Simulation summary

TaP (space group #109), +3% biaxial strain in (100), no Poisson relaxation by SCAN → strain energy 38.96 meV/atom, average in-plane stress (tensile positive) 12.87 GPa